DFT results

At the LAK on r2SCAN geometries level, an O vacancy holding one H (charge 0; as H on metal; the missing O was bonded to 1 In, 2 Ga and 1 Zn; nearest metals Ga at 1.8 Å, Ga at 2.2 Å, In at 2.4 Å, Zn at 2.9 Å and Ga at 3.6 Å) in a-InGaZnO (In:Ga:Zn = 2:3:1) (remark: not checked against measurements; a learned potential made the glass; it may ionize in a larger cell; this form is never the stable one in HSE06) shows a standard deviation of the full EPR spectrum due to In, Ga and H hyperfine splittings of 125.9 mT, a square root of the second central moment of the full EPR spectrum due to In, Ga and H hyperfine interactions without the nucleus contributing most of 26.3 mT and a participation ratio P of the spin distribution (~170-atom cell, whole cell = 1) of 0.042. According to HISS, a vacant Si site near the boundary between HfO2 and a Si(001) substrate (0.3 Å into the Si from interface 2, the lower (001) face of Si against HfO2, at a site bonded to 2 O + 2 Si) (remark: one site in one model; one charge is only metastable; the defect moves or rebonds away from this site; includes a wider rearrangement of the stack; the same calculation in HSE06 missed its lab check) has an energy of the +2/+1 charge transition level above the valence-band maximum of silicon of 1.45 eV and an energy of the +1/0 charge transition level above the valence-band maximum of silicon of -0.85 eV. According to rev-vdW-DF2, Ir in place of one Rh atom 1.2 Å below the Rh(110) surface (remark: this method missed its lab check on pure metals) has a ΔE_sub (Ir from Ir(s), Rh to Rh(s)) of -0.10 eV and a ΔE_seg (this site minus the equivalent site at 5.2 Å depth) of -0.05 eV. According to r²SCAN, a Ge dangling bond (backed by three Ge) with added F near the interface of GeO2 on Ge(001) (model 2) (2.3 Å into the Ge from interface 1) (remark: one site in one model; the site was built around H, so may be tight; a lower structure may be missing; not checked against measurements) has a binding energy E_b (> 0 if bound) with respect to the F interstitial 8.8 Å deep in Ge, for E_F at the Ge VBM of 1.90 eV, a F binding energy referenced to an interstitial site 8.8 Å inside the Ge (Fermi level at the center of the Ge bandgap, positive if favorable) of 1.63 eV and a binding energy relative to interstitial F at a depth of 8.8 Å in the Ge (positive if bound) with the Fermi level at the Ge conduction band minimum of 1.37 eV. According to RPBE on r2SCAN geometries, osmium diffusion via vacancies in Ta2C [P-3m1] (on Ta's site, paired with a vacancy of Ta, rich limits set by the pure elements or spontaneous vacancies, ignoring other compounds) (remark: the same calculation in r2SCAN missed its lab check; diffusion in real samples may be far faster) has an E_a for diffusion, equilibrium c_v, Ta-rich of 7.87 eV and an E_a for diffusion, equilibrium c_v, C-rich of 6.88 eV. At the PBEsol on HSE06 geometries level, O on P's site next to Si on Ga's site in zinc-blende GaP [F-43m] (charge +1, spin 1/2, about Cs symmetry, nucleus: Ga with 4 P at 2.36 to 2.37 Å, 3.78 Å from the atom with the most spin, mean of 2 alike) (remark: this charge is never the stable one; the isotropic part lacks core polarization) shows an isotropic hf interaction constant a of ⁶⁹Ga of 71.5 MHz and a Ga-69 dipolar hyperfine constant A_dip (A∥ = A_iso + 2A_dip) of 3.29 MHz. According to HSE06 on r2SCAN geometries, a Zn atom (bonded to 5 O; to 4 O without the defect; 3.97 Å from the defect) at an O vacancy with one H 3.1 Å away (charge -1; as H on metal; the missing O was bonded to 1 In, 2 Ga and 1 Zn; the metals nearest to the vacant site are Zn at 1.6 Å, In at 2.0 Å, Ga at 2.3 Å, In at 3.2 Å and Ga at 3.4 Å) in a-InGaZnO4 at a low density of 5.24 g/cm³ (remark: such values missed their lab check; a learned potential made the glass; it may ionize in a larger cell; metals trap two of the electrons, and in HSE06 such forms are almost never as stable as charge +1) has an electric quadrupole interaction constant C_Q(⁶⁷Zn) of 15.2 MHz. At the harmonic transition-state theory on rev-vdW-DF2 level, the reaction Ru(cymene)(chd)* → Ru(chd)* + cymene* on Ru(0001) precovered with 5.0 O per nm² (1.59 nm² cell, chd: 1,3-cyclohexadiene, cymene: p-cymene) (remark: this method missed its lab check on clean surfaces' barriers; DFT didn't follow the whole path; may be too fast, as any rise to the separated fragments isn't counted) shows a log10 of the forward rate constant in s⁻¹ at 200 °C of 2.5, a log10 of the forward rate constant in s⁻¹ at 300 °C of 4.1 and a log10 of the forward rate constant in s⁻¹ at 400 °C of 5.2. According to ωB97M-V/SMD//B3LYP-D4 with 12 explicit outer waters, the aqueous deprotonation reaction [Cd(C5H7O2)(H2O)4]⁺ → [Cd(C5H7O2)(OH)(H2O)3] + H⁺ (ligand, in any protonation state: acetylacetonate) (remark: this method missed its lab check; the method's mean absolute error on like measurements is 1.6 log units) has a pK_a at 25 °C of 10.3 and a standard reaction free energy ΔG° at 25 °C of 58.9 kJ/mol. According to harmonic transition-state theory on RPBE//rev-vdW-DF2, the reaction Ni(CH2CHCH2)(Cp)* → Ni(CH2CHCH2)* + (Cp)* on Si-terminated NiSi2(111) precovered with 7.8 Cl per nm² (1.15 nm² cell) (remark: the surface itself rearranges; the layer rearranges into a higher form than its reference, and a lower one may exist; DFT didn't follow the whole path; may be too fast, as any rise to the separated fragments isn't counted) has a log10 of the forward rate constant in s⁻¹ at 200 °C of -33.5, a log10 of the forward rate constant in s⁻¹ at 300 °C of -25.6, a log10 of the forward rate constant in s⁻¹ at 400 °C of -20.0 and a decadic logarithm of the reactive sticking coefficient at 300 °C in the absence of blocking by the layer of -42.9. According to B3LYP-D4/C-PCM, the second intermediate in the aqueous cleavage of the Si-N bond of Si(NH2)(OH)2-N(SiH3)2 (a cluster model of silicon nitride) by H2PO4⁻ (3 further explicit waters, etchant at 1 mol/L, associative path; at this point: adduct) has an interatomic distance r(Si-N) for the bond to the departing group of 2.025 Å. At the r2SCAN ΔSCF level, an O atom (neighbours Ga at 1.82 Å (which has 3 O), Ga at 1.87 Å (4 O), In at 2.38 Å (5 O); 2.36 Å from the defect) at an O vacancy holding one H (charge +1; as H on metal; the missing O was bonded to 1 In and 2 Ga; nearest metals Ga at 1.9 Å, In at 2.1 Å, Ga at 2.4 Å, Zn at 2.8 Å and In at 3.6 Å) in amorphous In-Ga-Zn oxide (In:Ga:Zn = 1:2:1) (remark: not checked against measurements; a learned potential made the glass; without the cell's charged background, about 0.2 eV higher per unit of positive charge) shows a core-electron binding energy shift ΔCEBE of O 1s from the O mean in the defect-free film of 0.75 eV. According to PBEsol on HSE06 geometries, the P_Si–N_O center in ZrSiO4 [I41/amd] (charge +1, spin 1/2, about Cs symmetry, nucleus: O with 1 Si at 1.63 Å and 2 Zr at 2.12 to 2.32 Å, 2.82 Å from the atom with the most spin, mean of 2 alike) (remark: the sign means little, as η is near 1) has a ¹⁷O quadrupole coupling constant of -2.39 MHz. At the r2SCAN on HSE06 geometries level, Re_Ti in rutile TiO2 [P42/mnm] (charge 0, spin 3/2, about D2h symmetry, nucleus: Ti with 6 O at 1.92 to 2.00 Å, 2.99 Å from the atom with the most spin, mean of 2 alike) (remark: hardly checked against measurements for such a metal; much of the isotropic part may be the PAW potential's error; the orbital term is left out, and may be large; in a test radical the isotropic part was over 25% off the all-electron value) shows an isotropic HFCC of titanium-47 of -2.58 MHz. At the HSE06 level, the Y_Al–Hf_Al center in wurtzite AlN [P63mc] (in its lowest form at each charge) (remark: not checked against measurements) shows a minimum principal component of the elastic dipole tensor for q = 0 (positive = expansive) of 25.7 eV, an intermediate principal elastic dipole component, charge 0 (sign convention: positive = expansive) of 30.5 eV and a largest eigenvalue of the defect force-dipole tensor at charge 0 (positive when the defect expands the lattice) of 32.7 eV. According to r2SCAN on HSE06 geometries, the Ta_Hf–Si_Hf center in o-HfO2 [Pca21] (charge -2, spin 1/2, about C1 symmetry, nucleus: Hf with 7 O at 2.05 to 2.30 Å, 3.47 Å from the atom with the most spin) (remark: the electron may be partly the host's own) has a net unpaired spin inside the atomic Voronoi polyhedron of 0.003 electrons. According to HSE06, Al on Si's site next to B on Si's site in Si2N2O [Cmc21] (in its lowest form at each charge) (remark: its two charges lie on unlike sites or axes; not checked against measurements) has a donor level (0/+) above E_v of 0.06 eV, a pressure coefficient of the (+1/0) charge transition level with respect to the valence band edge of 17 meV/GPa and a pressure coefficient of the energy separation from the (+1/0) level up to the CBM of 41 meV/GPa. At the r²SCAN level, Mn_i in WO3 [P21/c] (remark: a lower state may be missing; this charge state isn't settled) shows a m_loc(Mn), q = +7, PAW-sphere projection of 1.80 μ_B. According to r2SCAN + T-matrix, N_Si in c-Si (neutral, 1 unpaired electron, N relaxed off the site) (remark: not checked against measurements; leaves out scattering by the defect's spin or reorientation) has a lowest phonon scattering resonance frequency (sharp or broad) from phase-shift analysis of 7.0 THz. According to HSE06, Ag_i in wurtzite BeO (remark: a lower state may be missing; the guest may have taken a host atom's site; the carriers may be the host's own; a further charge may be stable; this method missed its lab check) has a lower limit of the stable charge states of -1 e. At the LAK on r2SCAN geometries level, an O atom (bonded to 3 In and 1 Ga; to 3 In and 1 Zn without the defect; 3.85 Å from the defect) at an O vacancy with one H 3.9 Å away (charge +1; as H on metal; the missing O was bonded to 1 In and 3 Zn; the metals nearest to the vacant site are Zn at 2.0 Å, Zn at 2.1 Å, Zn at 2.4 Å, In at 2.5 Å and In at 3.0 Å) in amorphous In-Ga-Zn oxide (In:Ga:Zn = 3:1:1) (remark: such values missed their lab check; a learned potential made the glass) shows a ¹⁷O quadrupole coupling constant (C_Q) of -1.20 MHz. According to rev-vdW-DF2, the band of the bend of OH bonded to Si (mixed with the Si-O stretch of OH bonded to Si; one mode per cell) at the reacting site after the step O-MoCl4* + N2H4 → O-MoCl3(NHNH2)* + HCl (earlier: MoCl5 binds at O-H and loses Cl as HCl) on α-cristobalite SiO2(101) with 4.9 single silanols per nm² (1.6 nm² cell) (remark: such values missed their lab check in r2SCAN+rVV10; the product may have lower forms) has an ω_harm of 880 1/cm. According to r2SCAN+rVV10, a surface Ru atom (bonded to H, 6 Al and 4 Ru, and to C of the adsorbate; 0.1 Å above the adsorbate-free surface's top heavy atom) beside intact adsorbed CoCp2 on clean RuAl(110) surface (coverage 1.00 per nm²) (remark: partly dissociated, with a bond stretched by over 18%; may be in another magnetic state; at best metastable, as a reacted form is lower) has a Ru–H bond length of 1.79 Å, a d_min(Ru–Al) of 2.58 Å, a distance from Ru to its farthest bonded Al neighbor of 2.66 Å, a minimum Ru–Ru bond length of 2.95 Å, a largest bond length d(Ru–Ru) of 3.03 Å and a Ru–C bond length to the adsorbate of 2.13 Å. At the LAK on r2SCAN geometries level, an O atom (bonded to 2 Ga and 1 Zn; 3.32 Å from the defect) at an O vacancy holding two H (charge 0; as two H on metals; the missing O was bonded to 1 Ga and 2 Zn; nearest metals Ga at 1.8 Å, Zn at 2.0 Å, Zn at 2.1 Å, Zn at 2.8 Å and Zn at 3.7 Å) in amorphous gallium-zinc oxide (1:1 Ga:Zn) (remark: such values missed their lab check; a learned potential made the glass) shows a ¹⁷O quadrupole coupling constant (C_Q) of -4.20 MHz.